We ran DFT (r2SCAN) on TaGa2 (Cmcm) and found that its bulk modulus is 152 GPa. When Hf2MnFe3 (R-3m) is calculated with DFT (r2SCAN), the bulk modulus is 149 GPa. When C2H10N2O12S4Zn3 (C2/c) is calculated with r²SCAN+rVV10, the bulk modulus is 28 GPa. When Sr3Ag2Au4 (C2/m) is calculated with DFT (r2SCAN), the bulk modulus is 51 GPa. When Zr8C4N3 (C2/m) is calculated with DFT (r2SCAN), the bulk modulus is 221 GPa. When YRh3In2 (P-3m1) is calculated with DFT (r2SCAN), the bulk modulus is 150 GPa. When CaNi4Cu8 (I4/mmm) is calculated with DFT (r2SCAN), the bulk modulus is 141 GPa. We ran DFT (r2SCAN) on Na5SiP3 (P21/c) and found that its bulk modulus is 33 GPa. We ran DFT (r2SCAN) on KCa2(HPO4)(H2PO4)3·2H2O (P1) and found that its bulk modulus is 45 GPa. When LaRh6Sn4 (P-6m2) is calculated with DFT (r2SCAN), the bulk modulus is 157 GPa. When Sr3MgGeN4 (Pnna) is calculated with DFT (r2SCAN), the bulk modulus is 80 GPa. We ran DFT (r2SCAN) on VMn5Ru6 (Cmmm) and found that its bulk modulus is 214 GPa. When TaNiRh (P6_3/mmc) is calculated with DFT (r2SCAN), the bulk modulus is 261 GPa. When YbPdIn2 (Cmcm) is calculated with DFT (r2SCAN), the bulk modulus is 75 GPa. We ran DFT (r2SCAN) on Bi2P4O13 (C2/c) and found that its bulk modulus is 51 GPa. When Ni2MnSnO6 (R3) is calculated with r²SCAN+U, the bulk modulus is 207 GPa.